Formula  Case  Method  Remark  Result
4H-SiC  Sc on the Si site neighboring vanadium on the Si site, charge-state-specific ground-state geometry  DFT (r2SCAN)  not checked against measurements  lowest principal value of the elastic dipole (positive if it expands the crystal) (charge 0) 10.2 eV; middle principal value of the elastic dipole (positive if it expands the crystal) (charge 0) 18.5 eV; highest principal value of the elastic dipole (positive if it expands the crystal) (charge 0) 20.3 eV
α-Al2O3  C–Ca complex (CO–CaAl), charge-state-specific ground-state geometry  hybrid DFT (HSE06)  the supercell may bias an open shell's anisotropy; not checked against measurements  lowest principal value of the elastic dipole (positive if it expands the crystal) (charge -1, Fermi level at the valence band top) 18.3 eV; middle principal value of the elastic dipole (positive if it expands the crystal) (charge -1, Fermi level at the valence band top) 30.1 eV; highest principal value of the elastic dipole (positive if it expands the crystal) (charge -1, Fermi level at the valence band top) 38.6 eV